DFT results

1. CaLaZn [No. 107]: PBEsol+D3 DOS within ~0.2 eV of E_F 0.891 states/eV per atom, average v_F 2.691 10⁵ m/s
2. Ca₃Ag₂Sn [No. 123], in the Ca₃Ag₂Ga lattice: HISS DOS within ~0.2 eV of E_F 0.384 states/eV per atom
3. Rh5Pt4 [I4/mmm], +1.5% uniaxial strain along [110], other dimensions held: PBEsol DOS within ~0.2 eV of E_F 1.751 states/eV per atom, strain-induced change in total energy 4.070 meV atom⁻¹, longitudinal stress in uniaxial tension (+) or compression (−) 6.129 GPa
4. YPdSi [No. 194]: PBEsol DOS within ~0.2 eV of E_F 0.633 states/eV per atom, G_VRH 48.35 GPa, Young's modulus (Voigt–Reuss–Hill average) 126.2 GPa, C11 225.9 GPa, C12 101.6 GPa, C13 88.57 GPa
5. Mn₃FeZn₂Al₂ [No. 69]: PBEsol DOS within ~0.2 eV of E_F 0.580 states/eV per atom, spin polarization P close to the Fermi level -38.30 %, G_VRH 78.28 GPa, Young's modulus (Voigt–Reuss–Hill average) 198.3 GPa, maximum local spin moment 2.586 Bohr magnetons, Voigt-Reuss-Hill Poisson ratio ν_VRH 0.267
6. CoNi3GeSi3 [R3]: r2SCAN DOS within ~0.2 eV of E_F 0.311 states/eV per atom
7. NbCu₂Al [No. 194]: SOGGA DOS within ~0.2 eV of E_F 0.307 states/eV per atom
8. Fe5Co2Ni [I4/mmm], +1% biaxial strain in the (001) plane: BEEF-vdW DOS within ~0.2 eV of E_F 0.846 states/eV per atom, spin polarization P close to the Fermi level -64.79 %, maximum local spin moment 2.727 Bohr magnetons